At the r2SCAN+rVV10 with HSE06 band edges level, an interstitial H atom in MgAl<sub>2</sub>Se<sub>4</sub> (R-3m, rhombohedral) (growth conditions giving the lowest defect formation energy) shows a formation energy with the Fermi level at midgap of 1.31 eV.
At the r2SCAN with HSE06 band edges level, a vacant Sb site in AlSnSbO<sub>6</sub> (P-31c, trigonal) (remark: further charges may be stable) shows a (0/−) level relative to the valence band maximum of 1.96 eV, a (0/−) level's depth below the conduction band minimum of 1.60 eV, a (−/2−) level relative to the valence band maximum of 2.58 eV, a (−/2−) level's depth below the conduction band minimum of 0.98 eV, a (2−/3−) level relative to the valence band maximum of 3.32 eV and a (2−/3−) level's depth below the conduction band minimum of 0.24 eV.
According to HSE06, the complex formed by Mn incorporated on the Ga sublattice and an interstitial Be atom in GaN has a spin magnetic moment in the +3 charge state of 3 μB, a spin magnetic moment in the +2 charge state of 4 μB and a spin magnetic moment in the +1 charge state of 5 μB.
At the HSE06 level, N incorporated on the O sublattice in Ruddlesden–Popper Ba<sub>3</sub>Zr<sub>2</sub>O<sub>7</sub> (Wyckoff position 8g (0, 0.5, 0.1)) shows a (3+/2+) level relative to the valence band maximum of 1.13 eV, a (3+/2+) level's depth below the conduction band minimum of 3.56 eV, a (0/−) level relative to the valence band maximum of 1.92 eV and a (0/−) level's depth below the conduction band minimum of 2.77 eV.
According to HSE06, a (100)-oriented surface of Ca<sub>3</sub>SiO (Pnma, orthorhombic) (Ca termination above CaSiO, from the bulk band edges) (remark: The ionisation energy lies outside the usual range, so it may be wrong) has an electron affinity (EA) of 1.2 eV.
According to r²SCAN, the complex formed by F incorporated on the C sublattice and Mg incorporated on the Si sublattice in 4H-SiC has a metastable (+/0) level relative to the valence band maximum of 1.55 eV and a metastable (0/−) level relative to the valence band maximum of 1.44 eV.
At the r2SCAN+rVV10 with HSE06 band edges level, Mg incorporated on the Cu sublattice in Cu<sub>2</sub>CdGeTe<sub>2</sub>Se<sub>2</sub> (Fmm2, orthorhombic) (growth conditions giving the lowest defect formation energy) shows a formation energy with the Fermi level at midgap of 0.79 eV.
According to r²SCAN, the (010) surface of Sr2Pt(OH)8 (P21/c) (ending in H over O) has a direction-averaged surface stress (tensile positive) of 0.7 N/m.
At the r²SCAN level, a (21-30)-oriented surface of SrBPO<sub>5</sub> (P3<sub>1</sub>21, trigonal) (O (out of SrPO) termination above O, SrP (out of Sr<sub>2</sub>BP<sub>2</sub>O<sub>2</sub>), O (out of 3 O), O (out of BO<sub>2</sub>), O (out of SrPO), O, SrBP (out of Sr<sub>2</sub>BP<sub>2</sub>O<sub>2</sub>), BO<sub>2</sub> (out of BO<sub>3</sub>), O, 3 O, O, BO (out of BO<sub>2</sub>) and SrPO, from the bulk band edges) shows an electron affinity (EA) of 1.0 eV.
At the r²SCAN level, a dilute Hf solute in Ca2W2N5 (C2/m) (remark: it replaces W) shows an enthalpy of dissolution per solute atom at saturation of 0.78 eV and a relaxation volume ΔV<sub>rel</sub> of 4.2 Å³ per solute atom.
At the HSE06 level, a (001)-oriented surface of MgHg<sub>4</sub>S<sub>5</sub> (I-4m2, tetragonal) (a half layer of Hg termination above S and Mg, from the bulk band edges) shows a valence band maximum below the vacuum level of 6.1 eV.
According to r²SCAN, a self-trapped electron in Y2O2(O2) (C2/m) has an energy gain upon self-trapping of 2.85 eV, an E<sub>c</sub> − E<sub>t</sub> of 4.46 eV, an energy cost of the lattice distortion of 1.61 eV and a migration barrier of 0.86 eV.
According to r²SCAN, a (001)-oriented surface of MgB<sub>4</sub> (Pnma, orthorhombic) (2 B termination above MgB<sub>2</sub>) has a vacuum work function of 4.5 eV.
According to r2SCAN with HSE06 band edges, Sb incorporated on the Ge sublattice in chalcopyrite BeGeN<sub>2</sub> (remark: further charges may be stable) has a number of unpaired electrons (q = +1) of 0.00 and a number of unpaired electrons (q = 0) of 1.
At the r²SCAN level, a (100)-oriented surface of Fe<sub>2</sub>Co<sub>3</sub>Ni<sub>2</sub> (C2/m, monoclinic) (Fe termination above Co) shows a displacement of surface iron atoms away from the middle of the slab of -0.16 Å.
According to r2SCAN+rVV10, a (100)-oriented surface of La<sub>6</sub>Ge<sub>2</sub>Te<sub>3</sub>Se (C2/m, monoclinic) (La termination above LaGeTe) has a displacement of surface lanthanum atoms away from the middle of the slab of -0.15 Å.
At the r2SCAN+rVV10 with HSE06 band edges level, the Se self-interstitial in Ge<sub>2</sub>TeSe (Pm, monoclinic) (growth conditions giving the lowest defect formation energy) (remark: further charges may be stable) shows a formation energy with the Fermi level at midgap of 1.59 eV.
At the r2SCAN+rVV10 level, a (102)-oriented surface of AgCuAl<sub>2</sub>Te<sub>4</sub> (I-4, tetragonal) (Te termination above AgCuAl<sub>2</sub>Te<sub>3</sub> and, on the other side, AgCuAl<sub>2</sub>Te<sub>3</sub> termination above Te) shows a surface energy γ̄ (mean of top and bottom surfaces) of 0.52 J/m², an unoccupied surface-state position below the conduction band edge of 0.43 eV and an isotropic part of the mean tensile surface stress of 0.4 N/m.
As measured, SnSe (Pnma) has a cohesive energy of 619 kJ/mol (heats of formation), a density of 6.179 g/cm³ (orthorhombic, 300 K) and a formation enthalpy of -88.6 kJ/mol. At the r2SCAN+rVV10 level, alpha-SnSe (Pnma, orthorhombic) shows a distance to the convex hull of 0.0 meV per atom, a cohesion energy of 3.56 eV/atom, a ρ<sub>calc</sub> of 6.04 g/cm3 and an E<sub>form</sub> (SOC) of -0.469 eV/atom.
According to r²SCAN, the (110) surface of Rh (Fm-3m) (ending in Rh over Rh) has a displacement of surface rhodium atoms away from the middle of the slab of -0.12 Å.
At the r2SCAN+rVV10 with HSE06 band edges level, interstitial As in Ca5Sn2As6 (Pbam) shows a (0/−) level relative to the valence band maximum of 0.12 eV and a (0/−) level's depth below the conduction band minimum of 0.68 eV.
At the r2SCAN+U level, a (010)-oriented surface of In<sub>2</sub>V<sub>2</sub>O<sub>7</sub> (Cm, monoclinic) (In termination above 2 O, from the bulk band edges) shows an electron affinity (EA) of 4.7 eV.
At the HSE06 level, Cl incorporated on the O sublattice in shcherbinaite (V<sub>2</sub>O<sub>5</sub>) (at (0.25, 0.1, 0.49) on a 4e lattice site) (remark: further charges may be stable) shows a zero-phonon line (ZPL) for hole capture at q = 0 of 2.15 eV, a lattice relaxation energy for hole capture by the 0 charge state of 0.74 eV, a mean phonon energy of the q → q + 1 hole-capture transition with q = 0 of 93 meV, a Huang–Rhys factor (lower bound) for hole capture in the 0 charge state of 8.0, a crossing-point barrier for nonradiative multiphonon hole capture by the center in charge state 0 of 0.66 eV and an emission maximum assuming radiative hole capture by a center of charge 0 of 1.40 eV.
According to HSE06, a (110)-oriented surface of MgAl<sub>2</sub>SiN<sub>4</sub> (I-42m, tetragonal) (N termination above 2 Al, from the bulk band edges) has an electron affinity (EA) of 2.6 eV.
At the r²SCAN level, a (0001)-oriented surface of purple bronze TlMo<sub>6</sub>O<sub>17</sub> (a half layer of Tl termination above O) shows a vacuum work function of 4.7 eV.
At the HSE06 level, interstitial H next to interstitial N in diamond cubic Si (Fd-3m) shows a spin magnetic moment in the 0 charge state of 0 μB.
According to HSE06, the O self-interstitial in Sr<sub>2</sub>Hf<sub>3</sub>O<sub>8</sub> (C2/m, monoclinic) has a (−/2−) level relative to the valence band maximum of 3.53 eV and a (−/2−) level's depth below the conduction band minimum of 2.42 eV.
According to r2SCAN+rVV10 with HSE06 band edges, I on Se's site in AgBiP2Se6 (R-3) (site 18f at 0.0 0.37 0.63, in the growth that favours it most) (remark: further charges may be stable) has a formation energy at the VBM for charge state +1 of 0.79 eV, a formation energy at the VBM for charge state 0 of 1.86 eV and a formation energy at the VBM for charge state -1 of 2.92 eV.
According to r2SCAN with HSE06 band edges, a vanadium-on-Mg antisite defect in CuMgVO<sub>4</sub> (Cmcm, orthorhombic) (remark: further charges may be stable) has a number of unpaired electrons (q = +2) of 1, a number of unpaired electrons (q = +1) of 2 and a number of unpaired electrons (q = 0) of 3.
According to r2SCAN+U, a (001) slab of natrochalcite-type Co2H3Mo2NaO10 (terminated by O over a half-occupied layer of Na and Mo, from the bulk band edges) has a valence band maximum below the vacuum level of 6.8 eV.
According to HSE06, KTaOBr<sub>4</sub> (C2, monoclinic) has a theoretical bandgap in the monolayer limit of 3.25 eV.
According to HSE06, a K-on-Er antisite defect in KErO<sub>2</sub> (R-3m, rhombohedral) (remark: further charges may be stable; 4f levels left out) has a (−/2−) level relative to the valence band maximum of 1.20 eV and a (−/2−) level's depth below the conduction band minimum of 4.44 eV.